Calculated properties

crystal & system & functional & result \\
\hline
Sc-doped wurtzite AlN with Sc on 50% of cation sites, confined to alternate (0001) planes & no applied stress, Al$_{24}$Sc$_{24}$N$_{48}$ supercell, polarization reversed uniformly by way of the layered hexagonal phase & r²SCAN+rVV10 & P$_s$ = ΔP/2 along the c axis 107.3 μC/cm2; mean anion–cation relative displacement 1.120 Å; average dynamical charge per anion along the switching path -2.94 e \\
wurtzite-structure Al$_{0.67}$Sc$_{0.33}$N with 8.33% of its cation sites occupied by Ga & Al$_{28}$Sc$_{16}$Ga$_4$N$_{48}$ SQS (one configuration), (0001) film strained biaxially by -2%, homogeneous +P to -P or reverse switching through the layered hexagonal structure & r²SCAN+rVV10 & P$_s$ = ΔP/2 along the c axis 123.9 μC/cm2; mean anion–cation relative displacement 1.198 Å; average dynamical charge per anion along the switching path -2.94 e \\
wurtzite-structure AlN with 8.33% of its cation sites occupied by Gd & Al$_{44}$Gd$_4$N$_{48}$ SQS (one configuration), (0001) film strained biaxially by -2%, homogeneous +P to -P or reverse switching through the layered hexagonal structure & r2SCAN & P$_s$ = ΔP/2 along the c axis 136.9 μC/cm2 \\
wurtzite Al0.75Sc0.25N with Ga on 25% of the cation sites & stress-free, one quasi-random Al24Sc12Ga12N48 cell, uniform polarization reversal through the layered hexagonal structure & LDA & P$_s$ = ΔP/2 along the c axis 120.9 μC/cm2 \\
wurtzite GaN with B on 8.33% of the cation sites & (0001) film at +2% biaxial strain, one quasi-random Ga44B4N48 cell, uniform polarization reversal through the layered hexagonal structure & PBEsol & P$_s$ = ΔP/2 along the c axis 130.7 μC/cm2 \\
wurtzite-structure GaN with 16.7% of its cation sites occupied by Sc & Ga$_{40}$Sc$_8$N$_{48}$ SQS (one configuration), (0001) film strained biaxially by -1%, homogeneous +P to -P or reverse switching through the layered hexagonal structure & r2SCAN & P$_s$ = ΔP/2 along the c axis 130.0 μC/cm2 \\
wurtzite-structure AlN with 12.5% of its cation sites occupied by Sc & stress-free, single Al$_{42}$Sc$_6$N$_{48}$ special quasirandom structure, collective polarization reversal through the hexagonal-BN-like intermediate & LDA & P$_s$ = ΔP/2 along the c axis 127.4 μC/cm2 \\
wurtzite GaN with compensating vacancies on 2.08% of the cation sites and compensating vacancies on 2.08% of the N sites & stress-free, Ga47N47 cell, uniform polarization reversal through the layered hexagonal structure & r²SCAN+rVV10 & P$_s$ = ΔP/2 along the c axis 129.0 μC/cm2; mean anion–cation relative displacement 1.265 Å; average dynamical charge per anion along the switching path -2.96 e \\
wurtzite AlN with Gd on 8.33% of the cation sites & stress-free, one quasi-random Al44Gd4N48 cell, uniform polarization reversal through the layered hexagonal structure & r2SCAN & P$_s$ = ΔP/2 along the c axis 127.1 μC/cm2 \\
wurtzite GaN with Sc on 8.33% of the cation sites & (0001) film at +1% biaxial strain, one quasi-random Ga44Sc4N48 cell, uniform polarization reversal through the layered hexagonal structure & LDA & P$_s$ = ΔP/2 along the c axis 128.6 μC/cm2 \\
wurtzite-structure GaN with 41.7% of its cation sites occupied by Sc & Ga$_{28}$Sc$_{20}$N$_{48}$ SQS (one configuration), (0001) film strained biaxially by -1%, homogeneous +P to -P or reverse switching through the layered hexagonal structure & r2SCAN & P$_s$ = ΔP/2 along the c axis 117.3 μC/cm2 \\
wurtzite AlN with B on 16.7% of the cation sites & (0001) film at +2% biaxial strain, one quasi-random Al40B8N48 cell, uniform polarization reversal through the layered hexagonal structure & r2SCAN & P$_s$ = ΔP/2 along the c axis 134.7 μC/cm2 \\
wurtzite-structure GaN with 25% of its cation sites occupied by Sc & Ga$_{36}$Sc$_{12}$N$_{48}$ SQS (one configuration), (0001) film strained biaxially by -3%, homogeneous +P to -P or reverse switching through the layered hexagonal structure & LDA & P$_s$ = ΔP/2 along the c axis 138.4 μC/cm2 \\
wurtzite-structure Al$_{0.75}$Sc$_{0.25}$N with 8.33% of its cation sites occupied by Ga & Al$_{32}$Sc$_{12}$Ga$_4$N$_{48}$ SQS (one configuration), (0001) film strained biaxially by +3%, homogeneous +P to -P or reverse switching through the layered hexagonal structure & PBEsol & P$_s$ = ΔP/2 along the c axis 96.0 μC/cm2 \\
wurtzite-structure Ga$_{0.75}$Sc$_{0.25}$N with 4.17% of its cation sites occupied by Gd & stress-free, single Ga$_{34}$Sc$_{12}$Gd$_2$N$_{48}$ special quasirandom structure, collective polarization reversal through the hexagonal-BN-like intermediate & r2SCAN & P$_s$ = ΔP/2 along the c axis 117.5 μC/cm2 \\
Sc-substituted wurtzite GaN (33.3% of all cation sites) with neighboring c-plane cation layers filled one by one & no applied stress, Ga$_{32}$Sc$_{16}$N$_{48}$ supercell, polarization reversed uniformly by way of the layered hexagonal phase & r2SCAN & P$_s$ = ΔP/2 along the c axis 120.3 μC/cm2 \\
wurtzite-phase AlN in which 2.08% vacancies on the cation sublattice are compensated by 2.08% vacancies on the nitrogen sublattice & no applied stress, Al$_{47}$N$_{47}$ supercell, polarization reversed uniformly by way of the layered hexagonal phase & r2SCAN & P$_s$ = ΔP/2 along the c axis 126.5 μC/cm2 \\
wurtzite AlN with Gd on 16.7% of the cation sites & stress-free, one quasi-random Al40Gd8N48 cell, uniform polarization reversal through the layered hexagonal structure & r²SCAN+rVV10 & P$_s$ = ΔP/2 along the c axis 121.2 μC/cm2; mean anion–cation relative displacement 1.170 Å; average dynamical charge per anion along the switching path -2.98 e \\
wurtzite-structure AlN with 25% of its cation sites occupied by Sc & Al$_{36}$Sc$_{12}$N$_{48}$ SQS (one configuration), (0001) film strained biaxially by +1%, homogeneous +P to -P or reverse switching through the layered hexagonal structure & LDA & P$_s$ = ΔP/2 along the c axis 109.4 μC/cm2 \\